compound & symmetry & system & theory & remark & result \\
\hline
AlLa₃O & Pm3̄m & +1.12% shear, axes [110] and [001] & DFT-PBEsol & - & N(E) within ~0.2 eV of E_F 0.604 states/eV per atom; direction-averaged ω_p 4.154 eV; ρ × λ (directional average) 16.12 10⁻¹⁶ Ω m²; strain energy per atom 0.370 meV atom⁻¹; shear stress 0.418 GPa \\
ScNaTe2 & R3m & on the lattice of ScAgTe2 & DFT-HSE06 & - & average distance from each atom to its closest neighbor 2.829 angstrom; avg. NN distance at the Na site (5 neighbors) 2.987 angstrom \\
CdO₂Zn & P4̄m2 & - & DFT-PBEsol & without LO-TO splitting & highest phonon wavenumber at q = 0 (without LO–TO splitting) 495 cm^-1 \\
Al4P2AsSb & I-42m & - & r2SCAN+rVV10 & - & harmonic mean of the directional hole effective masses 0.292 m_0 \\